Crystal, Space group, System, Method, Remark, Result
the reaction 1/2 [Cu(Me-amd)]2(g) + 1/2 CH3CH2OH(g) → Cu(s) + HMe-amd(g) + 1/2 CH3CHO(g), -, "HMe-amd: N,N'-dimethylacetamidine, Me-amd: N,N'-dimethylacetamidinate", r²SCAN+rVV10//rev-vdW-DF2, "this method missed its lab check, putting depositions too far uphill", electronic reaction energy ΔEr -0.36 eV; ΔG at 200 °C with each gas at 1 bar -0.88 eV; ΔG at 300 °C with each gas at 1 bar -0.98 eV; ΔG at 400 °C with each gas at 1 bar -1.08 eV
gaseous GeEt3, -, name: triethylgermanium, G0W0@ωB97X-D3(BJ)//ωB97X-D3(BJ), not checked against measurements, "IE of occupied level 1, numbered from the top with degenerate levels merged 7.3 eV; IE of occupied level 2, numbered from the top with degenerate levels merged 9.7 eV; IE of occupied level 3, numbered from the top with degenerate levels merged 10.0 eV; IE of occupied level 4, numbered from the top with degenerate levels merged 12.3 eV; IE of occupied level 5, numbered from the top with degenerate levels merged 12.6 eV; IE of occupied level 6, numbered from the top with degenerate levels merged 12.8 eV"
periclase (MgO), -, "pair made of a Li-for-Mg substitution and a Mg monovacancy, at the energy minimum of the migration path", DFT-r2SCAN, the pair may not be bound; a rival form or path lies close; an unsure charge correction; not checked against measurements, "defect relaxation volume in charge state -3 at EF = E_VBM 6.5 Å³; relaxation volume (charge state -3, electron reservoir at the CBM) -22.9 Å³"
product complex of the vapor-phase ligand redistribution RuOF4 + Al(CH3)2Cl → RuOClF3 + Al(CH3)2F, -, spin-zero state, PBE0-D3(BJ)//ωB97X-D3(BJ), not checked against measurements, H − H(separated reactants) at 298 K -152.0 kJ mol⁻¹
clean (0001) surface of ruthenium, -, "O atom (bonded to H and P; one of 2 alike) of intact adsorbed BuPO3H2, θ = 0.63 nm⁻²", PBEsol ΔSCF on r²SCAN+rVV10 geometries, "its lab check passed, but had no case like this", "O 1s core-level binding energy (CLBE, Fermi-level reference, aligned to one measured peak) 532.84 eV"
baddeleyite (ZrO2), -, "Se-for-O substitution, +1 charge state, spin-1/2, at the O site with 3 Zr neighbors at an average distance of 2.09 Å, near-C1 symmetry", DFT-HSE06, this charge is never the stable one, total spin-up minus spin-down population of the O atoms 0.42 electrons; total spin-up minus spin-down population of the Se atoms 0.54 electrons; total spin-up minus spin-down population of the Zr atoms 0.04 electrons
h-BN, -, "pair made of a Mg-for-B substitution and a H interstitial defect, at the measured lattice, charge +1, C1 but nearly Cs symmetry, local vibrational mode: the only one, mainly a stretch of N-H", DFT-PBEsol, -, harmonic wavenumber ν̃ 3299 cm^-1
H_i close to the Ge(001)–SiO2 boundary, -, "7.2 Å into the Ge from interface 2, bonded to 2 Ge at charge +1, bonded to 1 Ge at charge -1", TASK, one site in one model; the same calculation in HSE06 missed its lab check, "spacing of the (q/q−1) and (q+1/q) charge transition levels, U_eff = ε(q/q−1) − ε(q+1/q), at q = 0 -0.01 eV"
rutile TiO2, -, "Tc-for-Ti substitution, net magnetization 2 μB (q = -1), 3 μB (q = -2)", DD-r²SCAN + one-dimensional multiphonon theory with HSE06 coupling, "depends on the cell's size; from an extrapolated curve; such values missed their lab check badly, and real capture can be far faster", σn(T = 300 K) for direct multiphonon capture of an electron at a defect of charge -1 1.5e-15 cm²
zinc-blende CdTe, F-43m, "Te self-interstitial, net magnetization 1 μB (q = +1), 0 μB (q = 0)", DFT-HSE06, -, (+1/0) level relative to the valence band maximum 0.33 eV; (+1/0) level's depth below the conduction band minimum 1.19 eV
Mn substituting for Al at the Σ11 (113)[1-10] symmetric tilt grain boundary in L12 Al3Sc, -, one solute atom per 1.11 nm², DFT-r2SCAN, not checked against measurements, "segregation energy at the most stable site, relative to a substitutional site in bulk Al3Sc (negative = favorable segregation) -0.08 eV"
AlCl3* dissociation to AlCl2* and Cl* on the Al/Rh-terminated RhAl(110) surface at a preadsorbed PF3 coverage of 3.0 nm⁻², -, simulation cell of 1.01 nm² in the surface plane, r²SCAN+rVV10//rev-vdW-DF2, "the same calculation in rev-vdW-DF2 missed its lab check on clean surfaces' barriers; the layer rearranges into a higher form than its reference, and a lower one may exist; no saddle was found on the path", "proposed-path barrier height above the adsorbed initial state 0.09 eV; maximum energy along the proposed reaction path, relative to the gas-phase reactant -2.08 eV; E_top − E_top(clean surface) for the proposed reaction path, both vs. gas phase 0.14 eV"
hydroxylated (010) face of beta-Ga2O3 bearing 5.8 terminal and 5.8 bridging OH groups per square nanometer, -, "C atom (in C2F3O2; bonded to 2 O and C) of the adsorbed product of the step OH* + CF3COOH → O2CCF3* + H2O, θ = 0.73 nm⁻²", PBEsol ΔSCF on r²SCAN+rVV10 geometries, "its lab check passed, but had no case like this; the product may have lower forms; less sure, as electrons probably drifted into a level that the hole pulls down", "C 1s core ionization energy (relative to the vacuum level of the surface with no adsorbate, calibrated using one experimental peak) 293.97 eV"
cubic RuAl, Pm-3m, "Mo diffusion via vacancies, starting from an Mo_Ru–V_Ru pair, whose minimum-energy arrangement puts Mo on the Al sublattice", optB86b-vdW on r²SCAN geometries, not checked against measurements; the host rearranges differently round the pair and the lone vacancy, "Eb(solute–vacancy), with Eb > 0 for attraction 0.37 eV"
"a-Si2N2O with coverages of 1.7 nm⁻² for NH2, 3.4 nm⁻² for OH and 3.4 nm⁻² for NH", -, "etch step (*NH)(*O)Si(OH)2 + H2O(g) + H2O(g) → (*O)Si(OH)3 + *NH2 + H2O(g) (H2O breaking the Si-N back bond, with a second H2O as the proton's relay; once the site has reacted with 1 H2O), four-coordinate Si site, Si-O = 1.62/1.63/1.66 Å and Si-N = 1.71 Å in the initial state, 1.71 Å bond dissociates, 1.18 nm² periodic cell", r²SCAN+rVV10, "its edge-sharing tetrahedra may be unusually reactive; one patch of a glass that a learned potential made; one site of one small amorphous model; the surface is metastable, as it has a lower form", ΔZPE of reaction (isolated reactants to isolated products) 0.15 eV
amorphous In-Zn oxide (In:Zn = 1:2), -, "O atom (bonded to 3 Zn; 2.85 Å from the defect) at an O vacancy holding one H (charge +1; as H on metal; the missing O was bonded to 3 Zn; nearest metals Zn at 1.7 Å, Zn at 1.8 Å, Zn at 2.7 Å, Zn at 2.9 Å and Zn at 3.2 Å)", HSE06 on r²SCAN geometries, such values missed their lab check; a learned potential made the glass, ¹⁷O C_Q 5.37 MHz